Computed values

Formula & Space group & Method & Volume [Å3/atom] \\
\hline
orthorhombic silver chromium tin oxide AgCrSnO$_4$ & Imma & PBE+U & 13.2 \\